Calculated properties

Crystal & Case & Method & Remark & Result \\
\hline
gaseous ZnF(acac) & name: (acetylacetonato)fluorozinc & PBE0-D3(BJ)//ωB97X-D3(BJ) & not checked against measurements & vertical ionization energy 9.23 eV; adiabatic ionization energy 8.79 eV; vertical electron affinity 0.27 eV; adiabatic electron affinity 0.59 eV; anion vertical detachment energy 0.89 eV \\
the aqueous conversion of [Hf(NCS)(OH)3(H2O)2] (distorted octahedral, singlet, ligand bound by 1 N) to [Hf(NCS)(OH)3(H2O)3] (pentagonal bipyramidal, singlet, ligand bound by 1 N) & balanced by liquid water; ligand, in any protonation state: thiocyanate & r2SCAN-D4/SMD//B3LYP-D4 with no outer waters & not checked against measurements & standard Gibbs energy change at 25 °C 28.3 kJ/mol \\
InGaZnO$_{4}$ quenched into the amorphous state at 270 K ps⁻¹ & Ga atom (bonded to 6 O at 1.91 to 2.19 Å), non-defective cell, melt-quench realization 6 & LAK on r2SCAN geometries & such values missed their lab check; a learned potential made the glass & quadrupole coupling C_Q of ⁷¹Ga -5.7 MHz \\
(Dy, F) co-doped anatase TiO$_{2}$ (1 Dy_Ti + 1 F_O in 8 f.u.) & configuration: lowest energy found, stress: zero, space group: Cm, axes: ideal anatase with a ≤ b & PBEsol & the same calculation in r2SCAN+rVV10 missed its lab check; the anatase cell is probably only metastable; the cell is polar, so this may be a frozen ferroelectric's response & soft-mode frequency along a 126 cm-1; soft-mode frequency along b 36 cm-1; soft-mode frequency along c 255 cm-1; soft-mode share of the ionic permittivity along a 0.16; soft-mode share of the ionic permittivity along b 0.54; soft-mode share of the ionic permittivity along c 0.10 \\
single indium atom substituted into the copper lattice 4.1 Å beneath the (111) face & - & rev-vdW-DF2 & - & height of In above the clean surface's top atoms -4.08 Å; displacement of In from the lattice site 0.06 Å; distance from In to the nearest Cu 2.61 Å; Bader charge of In 0.37 e; largest displacement of a host atom 0.16 Å \\
[NbO(OH)3(H2O)2](aq) + NH3(aq) = [NbO(NH3)(OH)3(H2O)](aq) + H2O & - & DLPNO-CCSD(T)/CBS//B3LYP-D4 plus ωB97M-V/SMD solvation with no outer waters & not checked against measurements, and ωB97M-V/SMD's mean absolute error on binding constants is 8.1 log units & log10 of the equilibrium constant at 25 °C 3.3 \\
interstitial oxygen in amorphous indium gallium zinc oxide (In:Ga:Zn = 1:1:2) & at a site where it rests at charge 0 as a peroxide ion, with O bonded to Ga at 1.90 Å, In at 2.47 Å, and O bonded to Ga at 1.89 Å, Zn at 2.03 Å & HISS & a learned potential made the glass; not checked against measurements, and a related check on crystals missed; a single hole may be bound too weakly; one site in one model; includes a lasting rearrangement of the glass; a lower form of another sort isn't counted & effective correlation energy U -2.24 eV \\
aqueous conversion of [Ru(HPO4)(H2O)5]⁺ (octahedral, doublet, ligand bound by 1 phosphoryl O, protonated at phosphoryl O) to [Ru(H2PO4)(OH)(H2O)4]⁺ (octahedral, doublet, ligand bound by 1 phosphoryl O, protonated at phosphoryl O ×2) & balanced by liquid water; ligand, in any protonation state: phosphate & PBE0-D3(BJ)/SMD//B3LYP-D4 with no outer waters & not checked against measurements & standard Gibbs energy change at 25 °C -7.8 kJ/mol \\
α-cristobalite SiO2(101) with 4.9 single silanols per nm² & surface Si atom (bonded to 3 O, and to O of the adsorbate; 1.4 Å below the adsorbate-free surface's top heavy atom) beside the adsorbed product of the step OH* + CF3COOH → O2CCF3* + H2O, coverage 0.61 per nm² & HSE06 ΔSCF on r2SCAN+rVV10 geometries & its lab check passed, but had no case like this; the product may have lower forms & core-level Si 2p3/2 binding energy (from the vacuum level of the adsorbate-free surface, calibrated to one measured line) 109.12 eV; core-level Si 2p3/2 binding-energy shift (relative to the substrate's own line) 0.43 eV \\
incorporated water (one molecule, as H2O or two hydroxyls) in amorphous In-Ga-Zn-O with [In]:[Ga]:[Zn] = 5:1:3 & mean over sites beside voids, Fermi level at the conduction band minimum, against water vapour & HISS & a learned potential made the glass; not checked against measurements, and a related check on crystals missed; without dispersion & formation energy (charge 0, as two hydroxyls) -1.24 eV; formation energy (charge 0, as a whole molecule) -0.23 eV \\
dangling bond of N3≡Ga• type near the Si$_{3}$N$_{4}$ interface with both polar faces of GaN & d = 0.6 Å into GaN, interface 1: Ga-polar GaN(0001)/Si$_{3}$N$_{4}$ & TASK & one site in one model; a metastable level in HSE06; the same calculation in HSE06 failed its lab check on Si and SiC & transition level above valence band of GaN (+1/0) 2.13 eV \\
OH/H-terminated Si(100)-(2×1) (one of each per dimer, all OH on the same side of the dimer row) & C atom (in C3H9Si; bonded to 3 H and Si; one of 3 alike) of the adsorbed product of the step O-H* + SiMe3(NMe2) → O-SiMe3* + HNMe2, θ = 0.85 nm⁻² & HSE06 ΔSCF on r2SCAN+rVV10 geometries & not checked against measurements; the product may have lower forms & core-level C 1s binding-energy shift (relative to C bonded to 3 H and Si in gaseous SiMe3(NMe2)) -1.09 eV \\
orthorhombic Pca2_1 HfO$_{2}$:Y (6.25% of cation sites) with compensating vacancies on 1.56% and additional uncompensated vacancies on 1.56% of the O sites & zero pressure, one Hf$_{30}$Y$_{2}$O$_{62}$ SQS & HSE06 & not checked against measurements & Hill bulk modulus 210 GPa; Hill shear modulus 106 GPa \\
hydroxylated α-Al2O3(0001), with 15.3 bridging OH per nm², after replacing 0.7 OH per nm² by Cl & reaction OH(surface) + HCl(g) → Cl(surface) + H2O(g), 1.37 nm² cell & HSE06//r2SCAN+rVV10 & not checked against measurements & mean reaction energy (from zero up to this coverage) 0.32 eV \\
Sc/Ta co-substituted Pca2₁ HfO$_{2}$ (Sc on 3.12% of cation sites, Ta on 3.12% of cation sites) & zero pressure, one Hf$_{30}$ScTaO$_{64}$ SQS & r²SCAN & not checked against measurements & lattice constant a 5.243 Å; lattice constant b 5.024 Å; lattice constant c 5.055 Å \\
gaseous NbCl3 & name: niobium trichloride & binary-encounter-Bethe (BEB) theory on Hartree-Fock orbitals with an ωB97M-V threshold & not checked against measurements; Hartree-Fock's electronic state may differ from DFT's & total electron-impact ionization cross section at 70 eV 13.2 Å²; total electron-impact ionization cross section at 100 eV 12.8 Å²; total electron-impact ionization cross section at 200 eV 9.99 Å²; total electron-impact ionization cross section at 500 eV 5.79 Å²; total electron-impact ionization cross section at 1000 eV 3.49 Å² \\
gaseous BMe2 & name: dimethylboron & CCSD(T)//ωB97X-D3(BJ) & - & adiabatic ionization energy 6.07 eV \\
polar orthorhombic (Pca21) ZrO2 with In on 12.5% of the cation sites and Nb on 12.5% of the cation sites & stress-free, one quasi-random Zr24In4Nb4O64 cell, single domain, axis 1 the long one and 3 along the polarization as counted from fluorite & r2SCAN+rVV10 & not checked against measurements & elastic constant C11 307 GPa; elastic constant C22 363 GPa; elastic constant C33 353 GPa; elastic constant C23 119 GPa; elastic constant C13 84 GPa; elastic constant C12 119 GPa \\
the gas-phase reaction Si(NEtMe)4 + NH3 → Si(NH2)(NEtMe)3 + HNEtMe & - & r2SCAN-D4//PBE0-D3(BJ) & not checked against measurements; the barrier from the reactants' complex may be much higher & activation enthalpy at 298 K (one step, from separated reactants) 154.3 kJ/mol \\
interstitial O in amorphous In-Ga-Zn oxide (In:Ga:Zn = 1:2:1) & at a site where it rests at charge 0 as a peroxide ion, with O bonded to Ga at 1.91 Å, Ga at 2.11 Å, and O bonded to Ga at 1.95 Å, Zn at 2.03 Å, Fermi level at the conduction band minimum, against ½O2 & HISS & a learned potential made the glass; not checked against measurements, and a related check on crystals missed; one site in one model; includes a lasting rearrangement of the glass & formation energy (charge -2) -1.95 eV \\
gas-phase dissociative electron attachment e⁻ + SnMe2Br → SnMeBr⁻ + CH3 & - & B2GP-PLYP-D3(BJ)//ωB97X-D3(BJ) & not checked against measurements & thermochemical threshold energy at 0 K 0.06 eV \\
amorphous Ta$_{2}$O$_{5}$ surface with an OH density of 4.7 nm⁻² & reaction O-H* + Ru(EtCp)2 → O-Ru(EtCp)* + EtCpH (Ru(EtCp)2 = bis(ethylcyclopentadienyl)ruthenium) at a full inhibitor layer of bis(dimethylamino)dimethylsilane (bound by SiMe2(NMe2)2 + H* → SiC4H12N* + C2H7N; 3.1 per nm²), less one molecule per cell,, 10 Pa gas pressure, 1.27 nm² cell & transition-state theory on ωB97M-V//r2SCAN+rVV10 & not checked against measurements; no saddle was found; one patch of a glass that a learned potential made; the products lie above the transition state; the slab has a lower form; with estimated vibrations & log10 of the net rate per site in s⁻¹, ignoring competing reactions (150 °C) -18.8; log10 of the net rate per site in s⁻¹, ignoring competing reactions (250 °C) -14.3; log10 of the net rate per site in s⁻¹, ignoring competing reactions (350 °C) -11.3 \\
wurtzite GaN with Er on 41.7% of the cation sites & stress-free, one quasi-random Ga28Er20N48 cell & r2SCAN+rVV10 & not checked against measurements & electromechanical coupling kt² 13.6 % \\
gas-phase dissociative electron attachment e⁻ + Ru(allyl)Br(CO)3 → RuBr(CO)3⁻ + allyl & - & r2SCAN-D4//ωB97X-D3(BJ) & not checked against measurements & thermochemical threshold energy at 0 K -0.56 eV \\